Task: estimate the r²SCAN result for indium sesquioxide (In2O3) (Cmc21) ((001) plane strained biaxially by +3%).
Answer: average electron effective mass 0.28 mₑ
In experiments on unstrained In2O3 (Ia-3), the electron mass is 0.3 m_e (density-of-states).

Q: What does LDA+U give for C8H4Cr2S8P2 (Cmce) (remark: doubtful)?
A: The average electron effective mass is 1.73 mₑ.

Q: What does GLLB-SC give for ordered Sn0.25Ge0.75Se0.75Te0.25 (Pm) (+3.38% shear, axes [010] and [100])?
A: The average electron effective mass is 0.25 mₑ.

Task: estimate the HSE06+D3(BJ) result for C2HCl5 (Pnma) (+2.4% uniaxial strain along [001], other dimensions held).
Answer: average electron effective mass 1.79 mₑ

Task: estimate the rVV10 result for C18H4Cl4N4S4 (P-1) (remark: doubtful).
Answer: average electron effective mass 1.11 mₑ

Q: What does GGA-PBEsol give for SrCaLu4O8 (Amm2)?
A: The average electron effective mass is 0.66 mₑ.

Q: What does TASK give for CdPb2S2Se (Imm2) (remark: doubtful)?
A: The average electron effective mass is 0.26 mₑ.

Q: What does HISS give for COTe (R3m) (at p = 2 GPa)?
A: The average electron effective mass is 0.77 mₑ.

Q: What does SG4 give for Au2BaSiS3Se (P1)?
A: The average electron effective mass is 0.30 mₑ.

Task: estimate the r2SCAN+D3(BJ) result for C14H14N4O4 (P-1) ((100) plane strained biaxially by +1.5%) (remark: doubtful).
Answer: average electron effective mass 4.17 mₑ

Task: estimate the HSE result for AlAu2BSe4 (I-4) (using the Ag2AlBSe4 cell parameters).
Answer: average electron effective mass 0.11 mₑ

Task: estimate the GGA-PBEsol result for ordered Cs2Zn0.5Cd0.5SbH (Pm) (+0.5% strain applied along the [001] axis).
Answer: average electron effective mass 0.39 mₑ

Q: What does r²SCAN give for ordered Mg0.125Cd0.5Zn0.375S (P3m1) (+1.6% uniaxial deformation along [0001], cell otherwise fixed)?
A: The average electron effective mass is 0.19 mₑ.

Task: estimate the GGA-PBEsol result for sodium selenate (Na2SeO4) (Cmcm) (-1.5% strain applied along the [010] axis).
Answer: average electron effective mass 0.55 mₑ

Task: estimate the GGA-PBEsol result for MgSc2SnO6 (P-6m2).
Answer: average electron effective mass 0.62 mₑ

Q: What does GGA-PBEsol give for NaSrPbNbO6 (F-43m)?
A: The average electron effective mass is 0.30 mₑ.